Computed values

DD-r2SCANH predicts that calcium metavanadate (C2/m, No. 12) has a calculated largest eigenvalue gap in the neighborhood of the Fermi level of 5.702 eV and a calculated occupied-unoccupied gap of 5.702 eV.
HSE06 gives a neutral Br-on-Bi antisite in BaCaBiBr (R3̄m, No. 166) (32-atom cell) (remark: doubtful: the moment doesn't fit the electron count, so bands are partly filled on this k-mesh) a calculated largest eigenvalue gap in the neighborhood of the Fermi level of 1.631 eV, a calculated occupied-unoccupied gap of 0.000 eV, a net magnetic moment of the simulation cell (spin only) of 1.75 μ_B and a highest spin magnetic moment among all atomic sites of 0.069 μ_B.
HSE06 predicts that a Pb substitutional on In in a sheet of InSbSe₃ (25% Pb) (remark: doubtful) has a calculated largest eigenvalue gap in the neighborhood of the Fermi level of 0.734 eV, a net magnetic moment of the simulation cell (spin only) of 0.500 μ_B and a highest spin magnetic moment among all atomic sites of 0.075 μ_B.
GW (G0W0@r2SCAN) gives a neutral missing Se atom (site 3 of 5) in Cd₄Hg₂Se₅Te (Cm, No. 8) (36-atom cell) a calculated largest eigenvalue gap in the neighborhood of the Fermi level of 0.948 eV and a calculated occupied-unoccupied gap of 0.948 eV.